Computed values

Rb2GdTbTe4 (rubidium gadolinium terbium telluride) (No. 164) by r2SCAN+rVV10 => m_h (∥ ab) 0.43 m0
MnSnOCl2 (No. 63) by r2SCAN+U+rVV10 => hole effective mass along the c axis 1.1 m0, m_h* along b 2.3 m0, hole eff. mass (a direction) 3.8 m0
Na2CaMnCl6 (sodium calcium manganese chloride) (No. 146) by r2SCAN+U+rVV10 => m_h (∥ ab) 8.0 m0, hole effective mass along the c axis 5.5 m0
KHgAsO4 (I-4) by r2SCAN => m_h (∥ ab) 10 m0, hole effective mass along the c axis 14 m0
Ca4ZnCoSi4O14 (No. 81) by r2SCAN+U => m_h (∥ ab) 13 m0
Rb8ZrMo6O24 (rubidium zirconium molybdenum oxide) (No. 12) by r2SCAN => hole eff. mass (11° from [10−1]) 42 m0
Ca3Pm2UN6 (C2/m) by r2SCAN => hole eff. mass (8° from [10−1]) 3.3 m0, hole eff. mass (9° from [101]) 3.9 m0, m_h* along b 4.7 m0
CuGa2AsSe2 (No. 36) by r2SCAN => hole effective mass along the c axis 0.40 m0, m_h* along b 1.1 m0, hole eff. mass (a direction) 13 m0
MnInF6 (P-1) by r2SCAN+U => hole effective mass at 15° from the normal to the bc plane 1.4 m0, hole eff. mass (9° from [01−1]) 4.4 m0, hole eff. mass (6° from [111]) 5.0 m0
C8H11ClN4S (No. 2) by r2SCAN+rVV10 => hole eff. mass (10° from [1−1−1]) 1.8 m0, hole effective mass at 17° from the normal to the bc plane 3.0 m0, hole eff. mass (6° from [01−1]) 5.2 m0
SrGaPaO5 (C2/c) by r2SCAN => m_h* (3° from a) 1.2 m0, effective hole mass along a direction tilted 3° from the normal to the a–b plane 2.7 m0, m_h* along b 3.6 m0
Rb4HI2Cl (No. 10) by r2SCAN+rVV10 => m_h* along b 4.2 m0, hole effective mass m_h* at 17° from [001] 27 m0
U(PO4)(OH) (Cmce) by r2SCAN+U => m_h* along b 39 m0
ordered Rb0.5Li0.5GdS2 (No. 63) by r2SCAN => hole effective mass along the c axis 0.78 m0, hole eff. mass (a direction) 2.4 m0, m_h* along b 4.5 m0
Y-Ta-Pt-Sn compound YTaPt2Sn2 (No. 31) by r2SCAN => hole eff. mass (a direction) 0.44 m0, hole effective mass along the c axis 0.94 m0, m_h* along b 14 m0
Nd3InS6 (neodymium indium sulfide) (No. 58) by r2SCAN => m_h* along b 0.86 m0, hole effective mass along the c axis 2.6 m0, hole eff. mass (a direction) 3.4 m0